Calculated properties

At the DFT-PBEsol level, an atomically thin sheet of S2W shows an ionization energy of 5.74 eV.

According to HSE06@PBE, a sheet of Sn2BiPCl2 (remark: doubtful) has an ionization energy of 4.86 eV.

At the HSE06@PBE level, an atomically thin sheet of AsBi2Sb3Se4Te5 (+2.4% uniaxial strain along the shortest lattice vector) (remark: doubtful) shows an ionization energy of 5.20 eV.

At the DFT-PBEsol level, an atomically thin sheet of GaSbSe2Te (in-plane strain: +0.5%, biaxial) (remark: doubtful) shows an ionization energy of 4.46 eV.